When CuAl in No. 12 (stoichiometric crystal, cell with β = 125°) is calculated with RPBE + transition-state theory with r²SCAN vibrations (remark: the same calculation in r2SCAN missed its lab check on diffusion in compounds; leaves out a mechanism that could be faster; a lower path may exist), the activation energy for net-transport (not tracer) diffusion of Cu along the b axis at 300 °C is 1.50 eV, the log10 of the mass-transport (non-tracer) diffusion coefficient of Cu along the b axis in cm²/s at 100 °C is -21.6, the log10 of the mass-transport (non-tracer) diffusion coefficient of Cu along the b axis in cm²/s at 300 °C is -14.5 and the log10 of the mass-transport (non-tracer) diffusion coefficient of Cu along the b axis in cm²/s at 400 °C is -12.5.
We ran RPBE + transition-state theory with r²SCAN vibrations on Cu₃Al in No. 59 (stoichiometric crystal, with the a axis shorter than b) (remark: the same calculation in r2SCAN missed its lab check on diffusion in compounds; leaves out a mechanism that could be faster; a lower path may exist) and found that its Arrhenius activation energy of the c-axis mass-transport diffusion coefficient of Cu (not the tracer coefficient) at 300 °C is 1.62 eV, its log₁₀ of the c-axis Cu diffusivity for net mass transport (not the tracer diffusivity) in cm²/s at 100 °C is -23.2, its log₁₀ of the c-axis Cu diffusivity for net mass transport (not the tracer diffusivity) in cm²/s at 300 °C is -15.6 and its log₁₀ of the c-axis Cu diffusivity for net mass transport (not the tracer diffusivity) in cm²/s at 400 °C is -13.5.